Computed values

Q: What does rev-vdW-DF2 give for the reaction HF* → F* + H* on Ru(0001) precovered with 11.8 F per nm² (1.02 nm² cell) (remark: this method missed its lab check on clean surfaces' barriers; an adsorbed state may be short-lived)?
A: The Ea from the adsorbed reactant is 1.72 eV.

Task: estimate the RPBE//rev-vdW-DF2 result for H loss from cyclo[CCCHCHCHCH]* to the surface, giving cyclo[CCCCHCHCH]* + H*, on Rh(100).
Answer: Ea from the adsorbed reactant 1.67 eV

Task: estimate the r2SCAN+rVV10//rev-vdW-DF2 result for the surface step CpIr(cod)* → CpIr(cyclo[CH2CH2CHCHCH2CHCHCH])* + H* on the Ir(100) surface (cod: 1,5-cyclooctadiene) (remark: the same calculation in rev-vdW-DF2 missed its lab check).
Answer: Ea from the adsorbed reactant 0.68 eV and saddle-point energy with respect to the gaseous reactant -1.52 eV

Task: estimate the optB88-vdW//rev-vdW-DF2 result for the reaction MoH2Cp2* → MoHCp2* + H* on Mo(321) precovered with 10.8 H per nm² (1.67 nm² surface supercell) (remark: the same calculation in rev-vdW-DF2 missed its lab check on clean surfaces' barriers; an adsorbate's ring lies on the surface, and has nearly left its metal).
Answer: Ea from the adsorbed reactant 0.09 eV